DFT results

1. orthorhombic AlGa2NAs2 [Imm2, #44]: DFT (PBEsol) lowest optical phonon at the zone centre (negative if imaginary) 63.69 cm⁻¹
2. monoclinic La4Se3SCl4 [Pm, #6]: r2SCAN meta-GGA volume 25.1 Å³/atom